compound, space group, method, Cl K-edge XANES first-peak cross section (BSE) [Mb]
Pb(OH)Cl, C2/m, the Bethe-Salpeter equation for an X-ray absorption spectrum (on r2SCAN's bands), 0.21